DFT (PBE) predicts that the (010) surface of ordered WSi₁.₅Ge₀.₅ (Amm2, #38) (slab thickness = 9.1 Å) (remark: doubtful) has a DOS within ~0.2 eV of EF of 0.483 states/eV per atom. DFT (PBE) gives the (110) surface of inverse Heusler Mn2CoSi (F-43m) (6.0 Å film) (remark: doubtful) a DOS within ~0.2 eV of EF of 1.050 states/eV per atom, a spin polarization ratio near the Fermi energy of 1.09 % and a maximum local spin moment of 2.776 μB. DFT (PBEsol) predicts that the (110) surface of LiMgPdHg (F-43m) (9.2 Å film) has a DOS within ~0.2 eV of EF of 0.453 states/eV per atom. DFT (PBE) gives a nanosheet of ZrTe₂ (P3̄m1, #164) (layer count 5) a DOS within ~0.2 eV of EF of 0.327 states/eV per atom. WC predicts that a (110)-oriented slab of IrCuAl₂ (approximately 8 Å thick, with Pt on the outermost Al sites) has a DOS within ~0.2 eV of EF of 0.641 states/eV per atom. DFT (PBE) gives a (001) film of IrO2 (about 10 Å thick, with Ge for the outermost Ir) a DOS within ~0.2 eV of EF of 0.438 states/eV per atom. DFT (r2SCAN) predicts that the (112̄0) surface of LiYGa₄ (P6̄m2, #187) (slab thickness = 4.4 Å) has a DOS within ~0.2 eV of EF of 0.630 states/eV per atom. DFT (PBE) gives the (001) surface of Ru2Ni2Cu (C2/m) (16.1 Å film) a DOS within ~0.2 eV of EF of 1.384 states/eV per atom.